First-principles data

PBEsol on HSE06 geometries predicts that the model's 5 Si atoms bonded to three N and one Si in the Si in a stack of Si3N4 on (001) silicon (remark: atoms' shifts narrowly missed their lab check; one small model of the interface; the frozen core made Si's shifts 12% too large in test molecules) has a mean Si 2p chemical shift (initial state) from the average binding energy in the bulk-like Si region of 0.90 eV, a lowest initial-state contribution to the Si 2p chemical shift from the mean peak position inside the silicon of 0.36 eV and a max initial-state ΔEB(Si 2p) relative to the mean EB inside the Si of 1.31 eV.